DFT results

orthorhombic Y2Cu2Ga (Immm) | DFT-r2SCAN | electric field gradient (EFG) V_zz at gallium nuclei: 2.12 ×10²¹ V/m² | asymmetry parameter η of the Ga EFG tensor: 0.25 | absolute value of the nuclear quadrupole coupling constant of gallium: 8.75 MHz | Ga NQR frequency ν_NQR (highest line): 4.42 MHz
hexagonal Ca3Pd2Ag3 (P-62m) | DFT-r2SCAN | electric field gradient (EFG) V_zz at calcium nuclei: -2.24 ×10²¹ V/m² | asymmetry parameter η of the Ca EFG tensor: 0.92 | absolute value of the nuclear quadrupole coupling constant of calcium: 2.21 MHz | Ca NQR frequency ν_NQR (highest line): 0.430 MHz | electric field gradient (EFG) V_zz at palladium nuclei: 10.4 ×10²¹ V/m² | asymmetry parameter η of the Pd EFG tensor: 0.00
tetragonal CaScAg2 (P4/mmm) | DFT-r2SCAN | electric field gradient (EFG) V_zz at calcium nuclei: -1.95 ×10²¹ V/m² | asymmetry parameter η of the Ca EFG tensor: 0.00 | absolute value of the nuclear quadrupole coupling constant of calcium: 1.92 MHz | Ca NQR frequency ν_NQR (highest line): 0.411 MHz | electric field gradient (EFG) V_zz at scandium nuclei: 0.96 ×10²¹ V/m² | asymmetry parameter η of the Sc EFG tensor: 0.00
Ti4C2SbTe (P-6m2) | DFT-r2SCAN | electric field gradient (EFG) V_zz at carbon nuclei: 0.19 ×10²¹ V/m² | asymmetry parameter η of the C EFG tensor: 0.00 | electric field gradient (EFG) V_zz at antimony nuclei: -26.6 ×10²¹ V/m² | asymmetry parameter η of the Sb EFG tensor: 0.00 | absolute value of the nuclear quadrupole coupling constant of antimony: 349 MHz | Sb NQR frequency ν_NQR (highest line): 105 MHz
orthorhombic TlLaZnSe3 (Cmcm) | r2SCAN+rVV10 | electric field gradient (EFG) V_zz at zinc nuclei: -3.96 ×10²¹ V/m² | asymmetry parameter η of the Zn EFG tensor: 0.13 | absolute value of the nuclear quadrupole coupling constant of zinc: 11.7 MHz | Zn NQR frequency ν_NQR (highest line): 3.49 MHz
triclinic C18H26CuN4O8S2 (P-1) | r2SCAN+rVV10 | electric field gradient (EFG) V_zz at copper nuclei: -13.6 ×10²¹ V/m² | asymmetry parameter η of the Cu EFG tensor: 0.09 | absolute value of the nuclear quadrupole coupling constant of copper: 72.3 MHz | Cu NQR frequency ν_NQR (highest line): 36.2 MHz | electric field gradient (EFG) V_zz at sulfur nuclei: 1.33 ×10²¹ V/m² | asymmetry parameter η of the S EFG tensor: 0.68
triclinic Zr3InN (P-1) | DFT-r2SCAN | electric field gradient (EFG) V_zz at indium nuclei: -13.7 ×10²¹ V/m² | asymmetry parameter η of the In EFG tensor: 0.85 | absolute value of the nuclear quadrupole coupling constant of indium: 256 MHz | In NQR frequency ν_NQR (highest line): 40.1 MHz | electric field gradient (EFG) V_zz at nitrogen nuclei: 0.40 ×10²¹ V/m² | asymmetry parameter η of the N EFG tensor: 0.47
orthorhombic Ru2Rh3Pt3 (Immm) | DFT-r2SCAN | electric field gradient (EFG) V_zz at ruthenium nuclei: -1.83 ×10²¹ V/m² | asymmetry parameter η of the Ru EFG tensor: 0.03 | absolute value of the nuclear quadrupole coupling constant of ruthenium: 20.4 MHz | Ru NQR frequency ν_NQR (highest line): 6.11 MHz